| Compound | Symmetry | Case | Method | Remark | Result | measured |
|---|---|---|---|---|---|---|
| Sc6MnNi | P21/m | - | r²SCAN | the magnetic order is undecided | magnetic moment 0.15 μB/atom | - |
| trigonal Li1 Mn1 O4 Ti1 | P3₁21 | - | r2SCAN+U | - | computed least direct gap 1.35 eV | - |
| tetragonal Cu2 O4 Zr1 | I4₁/a | - | r²SCAN | - | magnetic moment 0.00 μB/atom | - |
| triclinic As1 La1 Mg2 S5 | P1̄ | - | r2SCAN+rVV10 | - | density 3.74 g/cm³; energy above competing phases 55 meV/atom; cohesive energy 4.39 eV/atom | - |
| YTiN | C2 | - | r²SCAN | - | formation energy -1.32 eV/atom | - |
| orthorhombic Ag1 Bi1 Cs2 | Cmcm | - | HSE | - | computed band gap 1.32 eV | - |
| hexagonal Au1 Ge1 La1 | P6₃mc | - | r²SCAN | - | bulk modulus 86 GPa | - |
| Tl9BiTe6 | I4/m | (001) surface | r2SCAN+rVV10 | - | surface energy 0.30 J/m2 | - |
| monoclinic Mn1 Te3 Y1 | P2/m | - | HSE06+D3 | the magnetic order is undecided | largest atomic moment 4.47 μB; magnetisation 0.00 T | - |
| orthorhombic CuGeO₃ | - | - | r2SCAN+U | - | density 5.07 g/cm³; energy above competing phases 19 meV/atom | density 5.11 g/cm³ |
| tetragonal Ba3 O5 P2 Sc2 V2 | I4/mmm | double counting: following, bands: r2scan, kelvin: 600 | r2SCAN+DMFT at 600 K, paramagnetic | - | paramagnet's gap by DMFT 0.0 eV; lasting local moment by DMFT 1.12 μB; instantaneous local moment by DMFT 2.11 μB | - |
| orthorhombic As1 Li5 O1 | Pna2₁ | - | r2SCAN+rVV10 | - | bulk modulus 39 GPa | - |
| tetragonal Au4 O5 Te1 | I4̄m2 | - | r²SCAN | - | magnetic moment 0.00 μB/atom | - |
| orthorhombic Ba2 Be1 O5 Sr2 | P2₁2₁2₁ | - | r2SCAN+rVV10 | - | magnetic moment 0.00 μB/atom | - |
| monoclinic S4 Sb3 | P2₁/m | - | r2SCAN+rVV10 | - | density 4.55 g/cm³; energy above competing phases 33 meV/atom; cohesive energy 3.23 eV/atom | - |
| monoclinic Os2 Si1 | C2/m | - | r²SCAN | - | shear modulus 180 GPa; Young's modulus 458 GPa | - |
| hexagonal Ba1 O3 Tc1 | P6₃/mmc | (101̄0)-oriented surface | r²SCAN | - | ionization potential 3.07 eV | - |
| HfPdGe | P63mc | - | r²SCAN | - | formation energy -0.78 eV/atom | - |
| SrBi2NiSe5 | P21/m | - | r²SCAN | - | formation energy -0.80 eV/atom | - |
| monoclinic Co1 Na1 O4 Ta1 | P2₁/c | - | r2SCAN+U | - | largest atomic moment 2.60 μB; magnetisation 0.00 T; lead of parallel spins over the best other order -1 meV per magnetic atom | - |
| orthorhombic Al1 As2 Ga1 S1 Zn1 | Imm2 | - | HSE | - | computed least direct gap 1.27 eV; density 4.33 g/cm³; energy above competing phases 50 meV/atom | - |
| LiNbO3-type FeScO₃ | R3c | - | HSE | - | computed band gap 4.01 eV | - |
| tetragonal Si1 Sr1 Zr1 | P4/nmm | - | r²SCAN | - | volume 30.0 Å³/atom | - |
| cubic Ag1 C2 Ga1 Sc6 | Fm3̄m | - | GGA-PBEsol | - | volume 17.7 Å³/atom | - |